compound & case & method & remark & relative change in ideal tensile strength versus bulk loaded along the same direction in the primitive cell [%] \\
\hline
Σ3 [1$\bar{1}$0] symmetric tilt boundary on (111) planes in RhAl with the CsCl structure & normal tension at 0 K with lateral dimensions held fixed, 28-site periodic bicrystal 4.2 Å wide at its narrowest, boundaries 12 Å apart & GGA-PBEsol & not checked against measurements & -30.1 \\
Σ11 (113)[1-10] symmetric tilt grain boundary in fcc Ir & normal tension at 0 K with lateral dimensions held fixed, 22-site periodic bicrystal 2.7 Å wide at its narrowest, boundaries 13 Å apart & r²SCAN & not checked against measurements; less sure, as a step didn't converge; the boundary gave way in part first, so it may depend much on the loading steps & -24.6 \\